First-principles data

| compound | space group | system | functional | result |
|---|---|---|---|---|
| LiAgTa2O6 | R3 | - | DFT (r2SCAN) | theoretical density 8.236 g/cm3; mean nearest-neighbour (NN) spacing 1.993 Å; a 5.373 Å; lattice constant c 13.86 Å; mean separation ⟨d⟩ between lithium and its 6 closest neighbors 2.227 Å; mean separation ⟨d⟩ between silver and its 6 closest neighbors 2.533 Å |
| TaPt2 | Cmcm | uniaxial strain ∥ [100]: +1.5%, transverse dimensions constant | hybrid DFT (HSE06) | calculated VBM–CBM gap 0.00 eV |
| Sr2PdAl2Ga | P-6m2 | - | OFR2 | E_form -0.50 eV atom⁻¹ |
| CsK2BiF6 | R3 | - | SevenNet-l3i5 (machine-learned potential) | elastic stiffness coefficient c44 11.38 GPa; largest normal-mode wavenumber at the simulation cell's Brillouin-zone center 422.2 cm^-1; Poisson's ratio (Voigt–Reuss–Hill average) 0.303; polycrystalline longitudinal sound velocity 3.069 km s⁻¹; transverse acoustic velocity vT in polycrystalline form 1.631 km s⁻¹; θD^el 193.1 K |